When Hf2TiO6 (space group C2/c) (temperature: 300) is calculated with Boltzmann equation in r2SCAN, the average κ_L (r2SCAN, 300 K) is 4.97 W/m-K, the lattice thermal conductivity along the least conductive direction at 300 K (BTE, r2SCAN) is 4.32 W/m-K, the max-to-min anisotropy ratio of the phonon thermal conductivity at 300 K from r²SCAN BTE calculations is 1.34, the r2SCAN BTE mode-averaged phonon linewidth normalized by frequency at 300 K is 2.63 % and the Wigner coherence term as a fraction of the total lattice thermal conductivity at 300 K (r2SCAN, Boltzmann transport) is 14.86 %.
When PtSe (space group No. 131) (temperature: 300) is calculated with Boltzmann equation in r2SCAN, the average κ_L (r2SCAN, 300 K) is 37.8 W/m-K, the lattice thermal conductivity along the least conductive direction at 300 K (BTE, r2SCAN) is 34.37 W/m-K, the max-to-min anisotropy ratio of the phonon thermal conductivity at 300 K from r²SCAN BTE calculations is 1.15, the r2SCAN BTE mode-averaged phonon linewidth normalized by frequency at 300 K is 0.34 % and the Wigner coherence term as a fraction of the total lattice thermal conductivity at 300 K (r2SCAN, Boltzmann transport) is 0.20 %.
We ran Boltzmann equation in r2SCAN on Y2CSe (space group No. 194) (temperature: 300) and found that its average κ_L (r2SCAN, 300 K) is 8.4 W/m-K, its lattice thermal conductivity along the least conductive direction at 300 K (BTE, r2SCAN) is 7.99 W/m-K, its max-to-min anisotropy ratio of the phonon thermal conductivity at 300 K from r²SCAN BTE calculations is 1.08, its r2SCAN BTE mode-averaged phonon linewidth normalized by frequency at 300 K is 1.76 % and its Wigner coherence term as a fraction of the total lattice thermal conductivity at 300 K (r2SCAN, Boltzmann transport) is 2.02 %.
When AlSiCN (space group Pmn21) (temperature: 300) is calculated with Boltzmann equation in r2SCAN, the average κ_L (r2SCAN, 300 K) is 255.32 W/m-K, the lattice thermal conductivity along the least conductive direction at 300 K (BTE, r2SCAN) is 234.25 W/m-K, the max-to-min anisotropy ratio of the phonon thermal conductivity at 300 K from r²SCAN BTE calculations is 1.26, the r2SCAN BTE mode-averaged phonon linewidth normalized by frequency at 300 K is 0.18 % and the Wigner coherence term as a fraction of the total lattice thermal conductivity at 300 K (r2SCAN, Boltzmann transport) is 0.04 %.
When Y2SiTe (space group No. 141) (temperature: 300) is calculated with Boltzmann equation in r2SCAN (remark: without scattering by electrons; metallic, and in good metals electrons carry most of the heat; the lattice part leaves out scattering by electrons, so may be too high), the average κ_L (r2SCAN, 300 K) is 11.5 W/m-K, the lattice thermal conductivity along the least conductive direction at 300 K (BTE, r2SCAN) is 8.80 W/m-K and the max-to-min anisotropy ratio of the phonon thermal conductivity at 300 K from r²SCAN BTE calculations is 1.46.
When ordered Sc0.25Al0.75N (space group No. 31) (temperature: 300) is calculated with Boltzmann equation in r2SCAN, the average κ_L (r2SCAN, 300 K) is 61.0 W/m-K, the lattice thermal conductivity along the least conductive direction at 300 K (BTE, r2SCAN) is 52.88 W/m-K, the max-to-min anisotropy ratio of the phonon thermal conductivity at 300 K from r²SCAN BTE calculations is 1.27, the r2SCAN BTE mode-averaged phonon linewidth normalized by frequency at 300 K is 0.40 % and the Wigner coherence term as a fraction of the total lattice thermal conductivity at 300 K (r2SCAN, Boltzmann transport) is 1.00 %.
When BeAl2SiN4 (space group No. 7) (temperature: 300) is calculated with Boltzmann equation in r2SCAN, the average κ_L (r2SCAN, 300 K) is 116.5 W/m-K, the lattice thermal conductivity along the least conductive direction at 300 K (BTE, r2SCAN) is 102.35 W/m-K, the max-to-min anisotropy ratio of the phonon thermal conductivity at 300 K from r²SCAN BTE calculations is 1.24, the r2SCAN BTE mode-averaged phonon linewidth normalized by frequency at 300 K is 0.22 % and the Wigner coherence term as a fraction of the total lattice thermal conductivity at 300 K (r2SCAN, Boltzmann transport) is 0.17 %.
We ran Boltzmann equation in r2SCAN on zinc indate (space group No. 91) (temperature: 300) and found that its average κ_L (r2SCAN, 300 K) is 9.76 W/m-K, its lattice thermal conductivity along the least conductive direction at 300 K (BTE, r2SCAN) is 9.41 W/m-K, its max-to-min anisotropy ratio of the phonon thermal conductivity at 300 K from r²SCAN BTE calculations is 1.11, its r2SCAN BTE mode-averaged phonon linewidth normalized by frequency at 300 K is 2.35 % and its Wigner coherence term as a fraction of the total lattice thermal conductivity at 300 K (r2SCAN, Boltzmann transport) is 5.04 %.